Within PET-MAD-S 1.6 (machine-learned potential), ordered Hf1.5Zr0.5Se3 (R-3) is found to have a C44 of 55.63 GPa, a highest phonon frequency at q = 0 for the cell used in the calculation of 226.5 cm^-1, a ΔE_mix vs. R-3 Hf2Se3 and R-3 Zr2Se3 of 1.565 meV per atom, a Poisson's ratio (Voigt–Reuss–Hill average) of 0.228, a polycrystalline longitudinal elastic wave velocity vl of 4.104 km/s and a speed of sound (shear waves, polycrystal) of 2.436 km/s. Ti on the Ta site in Ta-Co-Al compound Ta2CoAl3 (R-3m) (1 of 8 replaced) was studied in hybrid DFT (HSE06), where its substitution energy E_sub equals 0.12 eV. S substituting for O in K2H2MnOF5 (P21/m) (1 in 4) was studied in vdW-DF2 (remark: not the ground state), where its total magnetic moment per cell equals 16 Bohr magnetons and its largest atomic spin magnetic moment equals 3.636 Bohr magnetons. Within HSE06+D3(BJ), a neutral Ti vacancy (site 1 of 2) in tantalum titanium tin selenide (TaTi2Sn2Se10) (P3m1) (45 atoms per supercell, pure elements as reference) (remark: doubtful: it includes the strain energy of another functional's geometry) is found to have a defect formation enthalpy ΔHf of 5.23 eV. Within mTASK, a neutral Cu vacancy in potassium copper telluride (KCuTe) (P-6m2) (calculated in a cell of 24 atoms) (remark: doubtful) is found to have a total magnetic moment per cell of 0.180 Bohr magnetons and a largest atomic spin magnetic moment of 0.021 Bohr magnetons. the Zr-Ti-Zn-Ga compound ZrTiZnGa (I-4m2) was studied in DFT (r2SCAN), where its mean atomic volume equals 16.9 Å^3/atom. P on the Se site (site 5 of 7) in ordered VSnS0.5Se3.5 (Cm) (7.14% P doping) was studied in r²SCAN+D3(BJ), where its density of states within about 0.4 eV of the Fermi energy equals 0.406 states/eV per atom, its near-EF spin polarization equals 44.38 %, its total magnetic moment per cell equals 3.217 Bohr magnetons and its largest atomic spin magnetic moment equals 1.286 Bohr magnetons. Within PBEsol+SOC, Mn on the Si site in fluorite-type nickel disilicide (1 of 16 replaced) is found to have a density of states within about 0.4 eV of the Fermi energy of 0.295 states/eV per atom, a total magnetic moment per cell of 3.991 Bohr magnetons, a largest atomic spin magnetic moment of 3.297 Bohr magnetons and a highest atom-resolved orbital moment mL in absolute value of 0.016 Bohr magnetons.